{"compound": "Hg6Se5Te", "space_group": "P3m1, No. 156", "system": "neutral Hg vacancy (site 5 of 6), 36-atom cell, from the pure elements", "method": "MACE-MPA-0 (machine-learned potential)", "defect formation energy [eV]": 1.27}
{"compound": "stannite Cu2HgSnSe4", "space_group": "I-42m", "system": "neutral Sn-on-Se antisite, 32-atom cell, from the pure elements", "method": "DFT-PBE", "defect formation energy [eV]": 1.33}
{"compound": "Al6GaBP8", "space_group": "P-42m, No. 111", "system": "neutral P vacancy (next to 3 Al and 1 Ga), 32-atom cell, from the pure elements", "method": "PBEsol+D3(BJ)", "remark": "doubtful: it includes the strain energy of another functional's geometry", "defect formation energy [eV]": 3.82}
{"compound": "NbTaLi2O6", "space_group": "R3, No. 146", "system": "neutral O vacancy (site 2 of 2), 40-atom cell, from the pure elements", "method": "DFT-PBE", "defect formation energy [eV]": 6.08}
{"compound": "B20 rhodium germanide", "system": "neutral antisite Ge on the Rh sublattice, 32-atom cell, Rh-rich", "method": "MACE-MPA-0 (machine-learned potential)", "defect formation energy [eV]": 3.80}
{"compound": "fluorite-type cobalt disilicide", "space_group": "Fm-3m, No. 225", "system": "neutral Si self-interstitial, 24-atom cell, Co-rich", "method": "DFT (LDA)", "defect formation energy [eV]": 2.95}
{"compound": "platinum(II) sulfide", "space_group": "P4_2/mmc, No. 131", "system": "neutral Pt vacancy, under -0.75% of biaxial strain in the (001) plane, 32-atom cell, S-rich", "method": "DFT-PBE", "remark": "doubtful: it includes the strain energy of another functional's geometry", "defect formation energy [eV]": 0.89}
{"compound": "rutile tin dioxide", "space_group": "P4_2/mnm, No. 136", "system": "neutral F interstitial, 24-atom cell, O-rich", "method": "DFT (LDA)", "defect formation energy [eV]": 0.35}
{"compound": "α-tellurium dioxide", "space_group": "P4_12_12, No. 92", "system": "neutral O vacancy, 24-atom cell, Te-rich", "method": "DFT-r2SCAN", "defect formation energy [eV]": 1.11}
{"compound": "ordered Ge1.5Si1.5N4", "space_group": "Pm, No. 6", "system": "neutral N vacancy (site 7 of 8), 28-atom cell, from the pure elements", "method": "PBE+D3(BJ)", "remark": "doubtful: it includes the strain energy of another functional's geometry", "defect formation energy [eV]": 2.12}
{"compound": "RuMoV2", "space_group": "Fm-3m, No. 225", "system": "neutral antisite Mo on the Ru sublattice, 32-atom cell, from the pure elements", "method": "DFT (LDA)", "remark": "doubtful: it includes the strain energy of another functional's geometry", "defect formation energy [eV]": 0.20}
{"compound": "LiCH3S3", "space_group": "Pna2_1, No. 33", "system": "neutral C vacancy, 64-atom cell, from the pure elements", "method": "PBE+D3(BJ)", "defect formation energy [eV]": -0.34}
{"compound": "TiSiC2", "space_group": "R3m, No. 160", "system": "neutral Ti vacancy, 28-atom cell, from the pure elements", "method": "MACE-MPA-0 (machine-learned potential)", "defect formation energy [eV]": 5.31}
{"compound": "wurtzite magnesium telluride", "system": "neutral Mg vacancy, 36-atom cell, Te-rich", "method": "SevenNet-0 (machine-learned potential)", "defect formation energy [eV]": 0.44}
{"compound": "GeSi2N4", "space_group": "R3m, No. 160", "system": "neutral N vacancy (site 1 of 4), 28-atom cell, from the pure elements", "method": "DFT-r2SCAN", "remark": "doubtful: it includes the strain energy of another functional's geometry", "defect formation energy [eV]": 3.58}
{"compound": "NbTi2Hf2N5", "space_group": "Imm2, No. 44", "system": "neutral antisite Hf on the Nb sublattice, 50-atom cell, from the pure elements", "method": "DFT-PBEsol", "defect formation energy [eV]": -1.38}